Simulation summary

In$_{5}$Pt$_{3}$Cs$_{2}$ in #166 was studied in r2SCAN+rVV10, where its density equals 8.16 g/cm³, its energy above competing phases equals 16 meV/atom, its cohesive energy equals 3.77 eV/atom and its states at Fermi level equals 0.22 per eV per atom. Within r2SCAN, TiScCN in #129 is found to have a density of 4.58 g/cm³, an energy above competing phases of 61 meV/atom, a cohesive energy of 6.80 eV/atom and a states at Fermi level of 0.10 per eV per atom. Within r2SCAN, half-Heusler IrHfAs in #216 is found to have a density of 13.10 g/cm³, an energy above competing phases of -53 meV/atom and a cohesive energy of 6.48 eV/atom. Rh$_{2}$Te$_{3}$O$_{9}$ in #176 was studied in r2SCAN, where its density equals 5.63 g/cm³, its energy above competing phases equals 82 meV/atom and its cohesive energy equals 4.01 eV/atom. Within r2SCAN, Hf2Ti3N4 in P-3m1 is found to have a density of 8.96 g/cm³, an energy above competing phases of 65 meV/atom, a cohesive energy of 6.84 eV/atom and a states at Fermi level of 0.37 per eV per atom. SnGa$_{2}$ZnN$_{4}$ in #36 was studied in r2SCAN, where its density equals 6.37 g/cm³, its energy above competing phases equals 11 meV/atom and its cohesive energy equals 4.06 eV/atom. Within r2SCAN, Al$_{7}$Co$_{8}$ in #164 is found to have a density of 6.46 g/cm³, an energy above competing phases of 16 meV/atom, a cohesive energy of 4.68 eV/atom and a states at Fermi level of 0.29 per eV per atom. TiMnF$_{8}$ in #12 was studied in r2SCAN+rVV10, where its density equals 3.60 g/cm³, its energy above competing phases equals 60 meV/atom and its cohesive energy equals 4.62 eV/atom.